r2SCAN+rVV10 gives the band of the C-C stretch of CH bonded to two C and Hf (the higher in wavenumber of 2 such; 2 modes per cell) at the reacting site before the step O-H* + O-Hf(C5H5)(NMe2)2* → (O)2Hf(C5H5)(NMe2)* + HNMe2 (earlier: HfCp(NMe2)3 binds at O-H and loses NMe2 as HNMe2) on amorphous SiO2 surface with 4.1 OH groups per nm² (cell area 1.5 nm²) (remark: such values missed their lab check in r2SCAN+rVV10; one small patch, and a learned potential made the glass) an intensity-weighted band center in the harmonic approximation of 1391 cm⁻¹ and a harmonic wavenumber after deuteration (H → D) of 1363 cm⁻¹.

r2SCAN-D4/SMD//B3LYP-D4 gives the aqueous reaction of NH3 with SiF3–NHSiH3 (a molecular model of silicon nitride) to cleave the Si–N linkage (3 extra explicit H2O, [etchant] = 1 M, associative pathway) (remark: this method missed its lab check) a relative Gibbs energy of TS4 (Si-N bond breaking, 25 °C, separated reactants set to zero) of -9.4 kJ/mol and a ΔG(separated reactants → product complex) at 25 °C of -37.1 kJ/mol.

optB86b-vdW on r2SCAN geometries predicts that vacancy-assisted Ni migration in dimolybdenum carbide (Pbcn) (on the Mo site, paired with a V_Mo, axes a < c < b) (remark: not checked against measurements; a lower path may be missing; activation energies built on it missed their lab check) has an Em along [001] of 2.68 eV, an upper bound on the migration barrier within the (010) plane of 2.81 eV, an upper limit on the migration energy for diffusion in all three dimensions of 2.92 eV and a maximum saddle-point energy of the dopant-moving jumps, with the lowest dopant–vacancy pair as zero of 1.55 eV.

rev-vdW-DF2//r2SCAN+rVV10 gives the reaction [C6H5S]* + HfCl4 → Cl* + [C6H5S]HfCl3 at a full inhibitor layer of benzenethiol (bound by PhSH → C6H5S* + ½ H2; 5.4 per nm²), less one molecule per cell, on bare Cu(111) surface (1.48 nm² supercell) (remark: not checked against measurements; from a constrained structure, not a true saddle; the products lie above the transition state; the top may be a constrained point on the way into the layer) a saddle-point energy relative to the isolated reactants of 0.87 eV.

RPBE//rev-vdW-DF2 gives SiC adsorbed on Si-terminated t-WSi2(112) (remark: the same calculation in rev-vdW-DF2 missed its lab check; the surface itself rearranges) a ΔEf (vs. CH4(g), SiH4(g), H2(g)) of 1.82 eV.

optB88-vdW//rev-vdW-DF2 predicts that the (111) surface of CuAl (C2/m) (outer planes as cut: Al2/Cu/AlCu/Cu at depths of 0.0/0.8/1.1/1.4 Å, axes: 12.1 × 4.1 × 6.9 Å) (remark: not checked against measurements) has a vacuum work function of 4.54 eV.

r2SCAN on r2SCAN+rVV10 geometries gives a Cl atom (in Cl4W; bonded to W, and to 2 Ru of the surface) of reacted WCl6 (split into Cl4W (on Al and Ru) and 2 × Cl (on Al and Ru)) on pristine RuAl(110) (surface coverage 1.00 nm⁻²) (remark: other products may be lower) a ground-state Bader charge of Cl of -0.53 e, a Bader charge on Cl in the core-hole state, including the charge of the hole of -0.04 e and a gain in QTAIM electron population of the adsorbate due to the core hole (exaggerates the charge transfer) of 0.70.

DFT-HSE06 predicts that oxygen interstitial close to the amorphous HfO2/amorphous InGaZn4O7 interface (2.8 Å into the amorphous InGaZn4O7 from interface 1, bonded to 1 In + 1 O + 1 Zn at charge +1, bonded to 1 Ga + 3 Zn at charge -2, Fermi level at the VBM of amorphous InGaZn4O7, against O2 molecules) (remark: one site in one model; the defect moves or rebonds away from this site; its depth differs with its charge; not checked against measurements) has a formation energy (q = -1) of 3.10 eV.

ωB97M-V//ωB97X-D3(BJ) predicts that Br atom loss from gaseous LaCl2Br to form LaCl2 (remark: not checked against measurements) has a bond strength (BDE, 0 K) of 4.68 eV.

PBE0-D3(BJ)/SMD//B3LYP-D4 gives the scission of the Si-N bond of Si(NH2)F2-NHSiH3 (a Si3N4 model cluster) by OH⁻ in aqueous solution (3 extra explicit H2O, [etchant] = 1 M, associative pathway) (remark: this method missed its lab check) a ΔG(separated reactants → product complex) at 25 °C of -54.8 kJ/mol.

PBEsol on r2SCAN+rVV10 geometries gives Ti-site co-substituted SrTiO3 perovskite (1 Mg + 2 Ta, 4-f.u. cell) (most stable configuration found, fully relaxed, P-1 symmetry, pseudocubic a ≤ b ≤ c) (remark: not checked against measurements; its symmetry isn't settled) an average a-axis dynamical effective charge of oxygen of -2.77 e, a mean oxygen dynamical effective charge along the b axis of -2.76 e and a mean Z*cc(O) of -2.83 e.

DFT-PBEsol predicts that an anatase TiO2 supercell of 16 formula units with 2 Ti replaced by Al and 1 O vacancy (SG P1, 1 SQS cell, unstressed, ideal-anatase axes a ≤ b) (remark: not checked against measurements) has a cell parameter a of 3.732 Å, a lattice parameter b of 3.778 Å, a unit-cell dimension c of 9.571 Å, a V per formula unit of 33.74 Å3 and a maximum deviation of the cell angles from 90° of 0.4 degrees.